Simulation summary

* LiSr$_{2}$CuO$_{4}$ (P4/mmm), Li-site K (KLi), 1/4 substitution: r²SCAN a-axis lattice constant 5.620 Å, c-axis lattice parameter 3.401 Å, average nearest-neighbor distance at the 4-coordinate dopant site 2.393 Å, volume change per atom 2.512 %
* LaGe2TaO8 (I-4), Sr substituting for La, 1 in 4: r²SCAN a-axis lattice constant 4.927 Å, c-axis lattice parameter 11.17 Å, average nearest-neighbor distance at the 8-coordinate dopant site 2.462 Å, volume change per atom -0.063 %
* LaScHfPt$_{2}$ (I$\bar{4}$m2), Hf-site Zr (ZrHf), Zr doping level: 20%: r²SCAN a-axis lattice constant 4.574 Å, c-axis lattice parameter 10.96 Å, average nearest-neighbor distance at the 4-coordinate dopant site 2.704 Å, volume change per atom 0.219 %
* Pu2C3-type gadolinium sesquicarbide: PBEsol a-axis lattice constant 8.223 Å [measured: a = 8.322 Å (Pu2C3 type, cubic)]
* AgBSe$_{2}$, two-dimensional (2D) nanosheet: HSE06 a-axis lattice constant 4.580 Å, b-axis length 7.345 Å, height difference Δz between the highest and lowest atoms 3.163 Å
* SrBi2O4 (C2/m), As substituting for O (site 3 of 4), 1 in 16: r2SCAN+D3(BJ) a-axis lattice constant 19.75 Å, b-axis length 4.321 Å, c-axis lattice parameter 6.366 Å, average distance from the dopant site to its nearest neighbor 2.581 Å, volume change per atom 8.048 %
* RuPt$_{2}$Al$_{4}$ (R$\bar{3}$m), Pt-site Ag (AgPt), 1/8 substitution: r²SCAN a-axis lattice constant 4.224 Å, c-axis lattice parameter 20.66 Å, average nearest-neighbor distance at the 11-coordinate dopant site 2.735 Å, volume change per atom 0.816 %
* In$_{7}$GaTe$_{3}$Se$_{5}$ (P3m1): r2SCAN+D3(BJ) a-axis lattice constant 4.103 Å, c-axis lattice parameter 34.38 Å
* Dy$_{4}$Ir$_{7}$Ge$_{6}$ (Im$\bar{3}$m): PBEsol a-axis lattice constant 8.289 Å [measured: a = 8.322 Å (U4Re7Si6 type)]
* In2Ga3PSb4 (Cm), Se substituting for Sb (next to 1 Ga and 3 In), 1 in 12: r²SCAN a-axis lattice constant 7.565 Å, b-axis length 4.361 Å, c-axis lattice parameter 18.03 Å, average nearest-neighbor distance at the 4-coordinate dopant site 2.691 Å, volume change per atom -0.404 %
* Cd$_{3}$Zn$_{4}$S$_{3}$Te$_{4}$ (R3m), Te-site As (AsTe) (next to 1 Cd and 3 Zn), 1/12 substitution: r²SCAN a-axis lattice constant 4.191 Å, c-axis lattice parameter 73.74 Å, average nearest-neighbor distance at the 4-coordinate dopant site 2.452 Å, volume change per atom -1.718 %
* CdZnO$_{2}$ (P$\bar{4}$m2): r²SCAN a-axis lattice constant 3.392 Å, c-axis lattice parameter 9.733 Å
* LuAuAl (P31m): r²SCAN a-axis lattice constant 7.131 Å, c-axis lattice parameter 4.045 Å
* Ca2CuGe2 (C2/m), Ta substituting for Ca (11-fold site), 1 in 12: r²SCAN a-axis lattice constant 10.44 Å, b-axis length 4.316 Å, c-axis lattice parameter 10.43 Å, average nearest-neighbor distance at the 11-coordinate dopant site 2.942 Å, volume change per atom -2.804 %
* La$_{3}$Ru (Pnma), Ru-site Co (CoRu), 1/8 substitution: r²SCAN a-axis lattice constant 7.220 Å, b-axis length 10.04 Å, c-axis lattice parameter 6.845 Å, average nearest-neighbor distance at the 6-coordinate dopant site 2.898 Å, volume change per atom -0.538 %
* Pd5CuBi (P4/mmm): r²SCAN a-axis lattice constant 3.899 Å, c-axis lattice parameter 7.788 Å, density 11.29 g/cm³, mean nearest-neighbour distance 2.735 Å, average distance from Cu to its 12 nearest neighbors 2.737 Å